Simulation summary

TiSi, slab cut parallel to the (001) plane, thickness ≈ 10 Å, Al substituted for the outermost Si by GGA-PBE => density of electronic states g(E) within roughly 0.2 eV on either side of the Fermi level 0.777 states/eV per atom, near-EF spin polarization -8.38 %, maximum local spin moment 0.552 μ_B
Mn (space group P4₁32), (001) slab, film 5.9 angstroms in thickness by GGA-PBE (remark: doubtful) => density of electronic states g(E) within roughly 0.2 eV on either side of the Fermi level 1.514 states/eV per atom
InCu₃O₂ (space group R3̄m), (0001) slab, film 9.7 angstroms in thickness by GGA-PBEsol => density of electronic states g(E) within roughly 0.2 eV on either side of the Fermi level 0.054 states/eV per atom
VTaC₂ (space group P4/mmm), (110) slab, film 6.5 angstroms in thickness by r2SCAN+SOC => density of electronic states g(E) within roughly 0.2 eV on either side of the Fermi level 0.616 states/eV per atom
Bi₂TeSe (space group R3̄m), (112̄0) slab, film 7.0 angstroms in thickness by PBEsol+D3 => density of electronic states g(E) within roughly 0.2 eV on either side of the Fermi level 0.617 states/eV per atom
MoO₂ (space group Fd3̄m), (001) slab, film 4.1 angstroms in thickness by BLYP => density of electronic states g(E) within roughly 0.2 eV on either side of the Fermi level 0.404 states/eV per atom
Ag, (0001) film, about 7 Å thick, with Au for the outermost Ag by WC+SOC => density of electronic states g(E) within roughly 0.2 eV on either side of the Fermi level 0.311 states/eV per atom
HfVN₂ (space group P6̄m2), (112̄0) slab, film 8.8 angstroms in thickness by vdW-DF-cx => density of electronic states g(E) within roughly 0.2 eV on either side of the Fermi level 0.536 states/eV per atom
TaNbAsP (space group Imm2), (100) slab, film 10.2 angstroms in thickness by GGA-PBE => density of electronic states g(E) within roughly 0.2 eV on either side of the Fermi level 0.492 states/eV per atom
ScHfRu2 (space group P4/mmm) by GGA-PBE => density of electronic states g(E) within roughly 0.2 eV on either side of the Fermi level 0.461 states/eV per atom, avg. Fermi velocity vF 6.014 10⁵ m/s, arithmetic mean of the Voigt and Reuss shear moduli 80.89 GPa, VRH Young's modulus 209.2 GPa, second-order elastic constant C11 321.5 GPa, second-order elastic constant C12 97.12 GPa
In, slab cut parallel to the (001) plane, thickness ≈ 11 Å, Sn substituted for the outermost In by GGA-PBE => density of electronic states g(E) within roughly 0.2 eV on either side of the Fermi level 0.495 states/eV per atom
W₃GeSi₅ (space group Fmm2), (100) slab, film 9.1 angstroms in thickness by GGA-PBEsol => density of electronic states g(E) within roughly 0.2 eV on either side of the Fermi level 0.541 states/eV per atom
Ta₂NbGe₃Si₃ (space group C2), (001) slab, film 20.1 angstroms in thickness by GGA-PBE => density of electronic states g(E) within roughly 0.2 eV on either side of the Fermi level 0.582 states/eV per atom
aurostibite (AuSb₂), (001) slab, film 10.2 angstroms in thickness by GGA-PBEsol => density of electronic states g(E) within roughly 0.2 eV on either side of the Fermi level 0.387 states/eV per atom
Ti₂HfCN₂ (space group I4/mmm) by GGA-PBEsol => density of electronic states g(E) within roughly 0.2 eV on either side of the Fermi level 0.363 states/eV per atom, arithmetic mean of the Voigt and Reuss shear moduli 197.4 GPa, VRH Young's modulus 478.0 GPa, second-order elastic constant C11 509.6 GPa, second-order elastic constant C12 170.2 GPa, second-order elastic constant C13 117.6 GPa
NbVN2 (space group P-6m2), (11-20) surface, 4.3 Å film by GGA-PBEsol => density of electronic states g(E) within roughly 0.2 eV on either side of the Fermi level 0.861 states/eV per atom